First-principles data

compound	system	method	remark	result
gas-phase reaction Ba(dmae)2 → Ba(dmae) + dmae	dmae: 2-dimethylaminoethoxo	a collision-limit estimate on ωB97M(2)//PBE0-D3(BJ)	not checked against measurements	maximum possible log10 k∞ at 200 °C, k∞ in s⁻¹ -26.2; maximum possible log10 k∞ at 300 °C, k∞ in s⁻¹ -17.9; maximum possible log10 k∞ at 400 °C, k∞ in s⁻¹ -12.0
gas-phase reaction SiCpCl3 → SiCpCl2 + Cl	-	a collision-limit estimate on PBE0-D3(BJ)	not checked against measurements	maximum possible log10 k∞ at 200 °C, k∞ in s⁻¹ -32.5; maximum possible log10 k∞ at 300 °C, k∞ in s⁻¹ -23.8; maximum possible log10 k∞ at 400 °C, k∞ in s⁻¹ -17.7
gas-phase reaction W(CO)5(NMe3) → W(CO)4(NMe3) + CO	-	a collision-limit estimate on ωB97M-V//PBE0-D3(BJ)	not checked against measurements	maximum possible log10 k∞ at 200 °C, k∞ in s⁻¹ 1.5; maximum possible log10 k∞ at 300 °C, k∞ in s⁻¹ 4.6; maximum possible log10 k∞ at 400 °C, k∞ in s⁻¹ 6.8
gas-phase reaction AlMeCl2(CO) → AlMeCl2 + CO	-	a collision-limit estimate on PBE0-D3(BJ)	not checked against measurements	maximum possible log10 k∞ at 200 °C, k∞ in s⁻¹ 12.1; maximum possible log10 k∞ at 300 °C, k∞ in s⁻¹ 13.0
the gas-phase reaction As(SiH3)Cl2 → AsCl2 + SiH3	-	a collision-limit estimate on PBE0-D3(BJ)	not checked against measurements	maximum possible log10 k∞ at 200 °C, k∞ in s⁻¹ -7.4; maximum possible log10 k∞ at 300 °C, k∞ in s⁻¹ -3.0; maximum possible log10 k∞ at 400 °C, k∞ in s⁻¹ 0.1
gas-phase reaction Ir(MeCp)(chd) → Ir(MeCp) + chd	chd: 1,3-cyclohexadiene	a collision-limit estimate on PBE0-D3(BJ)	not checked against measurements	maximum possible log10 k∞ at 200 °C, k∞ in s⁻¹ -30.2; maximum possible log10 k∞ at 300 °C, k∞ in s⁻¹ -21.2; maximum possible log10 k∞ at 400 °C, k∞ in s⁻¹ -14.9
gas-phase reaction Ti(NMe2)3(NEt2) → Ti(NMe2)2(NEt2) + NMe2	-	a collision-limit estimate on ωB97M(2)//PBE0-D3(BJ)	not checked against measurements	maximum possible log10 k∞ at 200 °C, k∞ in s⁻¹ -18.1; maximum possible log10 k∞ at 300 °C, k∞ in s⁻¹ -11.5; maximum possible log10 k∞ at 400 °C, k∞ in s⁻¹ -6.9
the gas-phase reaction [AlH2Br]2 → 2 AlH2Br	-	a collision-limit estimate on r2SCAN-D4//PBE0-D3(BJ)	not checked against measurements	maximum possible log10 k∞ at 200 °C, k∞ in s⁻¹ 2.9; maximum possible log10 k∞ at 300 °C, k∞ in s⁻¹ 5.4; maximum possible log10 k∞ at 400 °C, k∞ in s⁻¹ 7.2
gas-phase reaction LaCp3 → LaCp2 + Cp	-	a collision-limit estimate on CCSD(T)//PBE0-D3(BJ)	not checked against measurements; a large T1 diagnostic	maximum possible log10 k∞ at 200 °C, k∞ in s⁻¹ -27.1; maximum possible log10 k∞ at 300 °C, k∞ in s⁻¹ -18.8; maximum possible log10 k∞ at 400 °C, k∞ in s⁻¹ -13.0
gas-phase reaction W(CO)5(PH3) → W(CO)5 + PH3	-	a collision-limit estimate on PBE0-D3(BJ)	not checked against measurements	maximum possible log10 k∞ at 200 °C, k∞ in s⁻¹ -0.6; maximum possible log10 k∞ at 300 °C, k∞ in s⁻¹ 2.7; maximum possible log10 k∞ at 400 °C, k∞ in s⁻¹ 5.0
the gas-phase reaction AlMeCl2(SMe2) → AlMeCl2 + Me2S	-	a collision-limit estimate on r2SCAN-D4//PBE0-D3(BJ)	not checked against measurements	maximum possible log10 k∞ at 200 °C, k∞ in s⁻¹ 6.4; maximum possible log10 k∞ at 300 °C, k∞ in s⁻¹ 8.4; maximum possible log10 k∞ at 400 °C, k∞ in s⁻¹ 9.8
the gas-phase reaction Ru(iPr-amd)3 → Ru(iPr-amd)2 + iPr-amd	iPr-amd: N,N'-diisopropylacetamidinato	a collision-limit estimate on PBE0-D3(BJ)	not checked against measurements	maximum possible log10 k∞ at 200 °C, k∞ in s⁻¹ -9.1; maximum possible log10 k∞ at 300 °C, k∞ in s⁻¹ -3.5; maximum possible log10 k∞ at 400 °C, k∞ in s⁻¹ 0.4